formula & space group & system & method & remark & result \\
\hline
4H-SiC(0001), with one OH on each top Si atom & - & etch step (*C)3Si(OH) + HF(g) + H2O(g) → (*C)2SiF(OH) + *CH + H2O(g) (HF breaking the Si-C back bond, with H2O as the proton's relay), 0.98 nm² cell & r²SCAN+rVV10 & not checked against measurements; on the hexagonally stacked one of this polytype's two terraces & co-adsorption energy of the two reactant molecules (negative if bound) -1.11 eV; ΔE (separated reactants → separated products) 1.54 eV; reaction energy ΔE at the most favourable site found (isolated reactants to isolated products) 1.32 eV; ΔE_rxn from isolated reactants to adsorbed products (before desorption) 1.07 eV \\
unimolecular gas-phase decomposition of AsH(NH2) to AsH + NH2 & - & - & CCSD(T)//ωB97X-D3(BJ) & not checked against measurements & bond strength (BDE, 0 K) 2.68 eV \\
polar orthorhombic HfO2 (space group 29) with cation-site Ba at 3.12% and compensating O vacancies on 1.56% of the O sublattice & - & (001) epitaxial film, biaxial strain of -2%, alloy modelled by one Hf31BaO63 SQS, spatially uniform switching by oxygen transit through the metal planes, via Pbcm & PBEsol & not checked against measurements & energy of the switched state referenced to the as-built state, dopants staying on the same sites -0.1 meV per formula unit; Ps along c (ΔP/2) 63.4 μC/cm2 \\
O-vacancy defect near the interface of an amorphous HfO2 film on amorphous In3GaZn2O8 & - & 1.2 Å into the amorphous HfO2 from interface 2, total charge +2, reaction: H in the O vacancy + H on a nearby anion → the vacancy + H2 & r²SCAN + transition-state theory with a kT/h prefactor & one path at one site in one model; an end point may not be fully relaxed; may include a change elsewhere in the stack; not checked against measurements & log10 kr (s⁻¹, ZPE-corrected, T = 125 °C) 7.6; log10 kr (s⁻¹, ZPE-corrected, T = 400 °C) 10.0 \\
zincblende Al0.75Sc0.25N with 33.3% Ga cation substitution & - & fully relaxed, single Al20Ga16Sc12N48 SQS & HSE06 on r²SCAN+rVV10 geometries & not checked against measurements & VBM position with the wurtzite VBM as zero, anion-aligned -0.19 eV; CBM relative to wurtzite CBM (aligned at the anions) -0.43 eV \\
cyclo[CH(SiCl3)CHCHCHCH]* -> (Cp)* + SiCl3* on Si-terminated TaSi2(10-12) & - & - & optB88-vdW//rev-vdW-DF2 & the same calculation in rev-vdW-DF2 missed its lab check & activation energy from the adsorbed reactant 1.55 eV; transition-state energy relative to the gas-phase reactant 0.27 eV \\
cubic PtAl2 (platinum dialuminide) & Fm-3m, #225 & one Cl atom captured by the Al monovacancy & RPBE on rescaled r²SCAN geometries & not checked against measurements; a lower, broken-up form of the interstitial isn't counted & log10 of the vacancy concentration per host atom required to trap 50% of the Cl at 100 °C -30.3; log10 of the vacancy concentration per host atom required to trap 50% of the Cl at 400 °C -16.3; log10 of the vacancy concentration per host atom required to trap 50% of the Cl at 800 °C -9.8 \\
rhombohedral MoAl5 & R-3c, #167 & Al_i & PBEsol & the same calculation in r2SCAN missed its lab check on diffusion in compounds; a lower path may exist & activation energy for migration along [001] 0.39 eV; c-axis diffusion activation energy Q, E_f + Em, stoichiometric composition at 300 °C 4.88 eV \\
gaseous AlMe(NEtMe)⁻ & - & anion of: (ethylmethylamido)(methyl)aluminium & ωB97M-V//ωB97X-D3(BJ) & - & ground state multiplicity M 1 \\
alpha-quartz silicon(IV) oxide & P3_221, #154 & Ge_Si-O_i, charge state -2, C1 symmetry & PBEsol at r²SCAN's lattice & - & O–Si bond length at the defect 1.672 Å \\
single Pb adatom on a free-standing pristine 1T-HfSe2 monolayer & - & initial adsorption site, periodic layer of 48 atoms per supercell & r²SCAN+rVV10 & the spin state depends on the k-mesh & E_HOMO − E_vac (atom side) -4.43 eV; lowest unoccupied molecular orbital (LUMO) energy with respect to the vacuum on the atom's side of the sheet -4.36 eV \\
gaseous YCl3(OH2) & - & name: aquatrichloroyttrium & ωB97M-V//ωB97X-D3(BJ) & - & proportion of Cl 3p character in the vertically ionised molecular orbital 99 %; √⟨r²⟩ of the orbital emptied upon vertical ionization 2.6 Å \\